Simulation summary

compound, case, method, mean Zr–O bond length (alcohol O of the ligand) [Å], average Zr–O distance to the hydroxo ligands [Å], mean Zr–O(water) bond distance [Å], number of H-bonds donated by the solute to the outer waters, number of hydrogen bonds accepted from outer-sphere water molecules
aqueous [Zr(C2H5O2)(OH)(H2O)5]²⁺, "capped octahedral, singlet, ligand bound by 1 alcohol O, protonated at alcohol O; ligand, in any protonation state: ethylene glycol", B3LYP-D4/C-PCM with 12 explicit outer waters, 1.987, 2.043, 2.273, 9, 4